Computed values

[PET-OMat-S (machine-learned potential)] ordered In0.25Ga0.75P (space group R3m): V/N = 22.2 Å³ per atom